gas-phase dissociative ionization e⁻ + SiMe(CF3) → SiMe⁺ + CF3 + 2 e⁻ by PBE0-D3(BJ)//ωB97X-D3(BJ) (remark: not checked against measurements) -> thermochemical threshold energy at 0 K 10.04 eV
loss of F⁻ from AsF₃ on gas-phase electron attachment to leave neutral AsF₂ by B2GP-PLYP-D3(BJ)//ωB97X-D3(BJ) (remark: not checked against measurements) -> thermochemical threshold energy at 0 K 1.57 eV
loss of F⁻ from MoOF on gas-phase electron attachment to leave neutral MoO by r2SCAN-D4//ωB97X-D3(BJ) (remark: not checked against measurements) -> thermochemical threshold energy at 0 K 2.71 eV
gas-phase dissociative electron attachment e⁻ + BMe2 → BMe + CH3⁻ by PBE0-D3(BJ)//ωB97X-D3(BJ) (remark: not checked against measurements) -> thermochemical threshold energy at 0 K 3.52 eV
gas-phase dissociative ionization e⁻ + Ni(PMe3) → Ni + PMe3⁺ + 2 e⁻ by ωB97M-V//ωB97X-D3(BJ) (remark: not checked against measurements; unsure, as CCSD(T) disagrees; the double hybrid and the other functionals disagree; a ground state's spin is unsure) -> thermochemical threshold energy at 0 K 8.88 eV
gas-phase ion-pair formation e⁻ + Si(OtBu) → Si⁻ + OtBu⁺ (rearranged) + e⁻ by CCSD(T)//ωB97X-D3(BJ) (remark: not checked against measurements) -> thermochemical threshold energy at 0 K 9.14 eV
the gas-phase ion-pair formation e⁻ + HCS → CS⁺ + H⁻ + e⁻ by r2SCAN-D4//ωB97X-D3(BJ) (remark: not checked against measurements) -> thermochemical threshold energy at 0 K 12.90 eV
gas-phase electron-impact dissociative ionization e + IrF₄ → IrF₃⁺ + F + 2e by ωB97M-V//ωB97X-D3(BJ) (remark: not checked against measurements; includes a large, rough spin-orbit shift; a ground state's spin is unsure) -> thermochemical threshold energy at 0 K 14.60 eV
the gas-phase dissociative electron attachment e⁻ + PhCOOH → Ph⁻ + HOCO, parent molecule: benzoic acid by r2SCAN-D4//ωB97X-D3(BJ) (remark: not checked against measurements) -> thermochemical threshold energy at 0 K 3.50 eV
gas-phase dissociative ionization e⁻ + TiF4(py) → TiF4⁺ + pyridine + 2 e⁻, py: pyridine by ωB97M-V//ωB97X-D3(BJ) (remark: not checked against measurements) -> thermochemical threshold energy at 0 K 15.22 eV
gas-phase dissociative ionization e⁻ + B(SiMe3)Cl2 → BCl2⁺ + SiMe3 + 2 e⁻ by CCSD(T)//ωB97X-D3(BJ) (remark: not checked against measurements) -> thermochemical threshold energy at 0 K 11.21 eV
the gas-phase ion-pair formation e⁻ + MoCl4(PMe3)2 → MoCl3(PMe3)2⁺ + Cl⁻ + e⁻ by ωB97M-V//ωB97X-D3(BJ) (remark: not checked against measurements) -> thermochemical threshold energy at 0 K 5.66 eV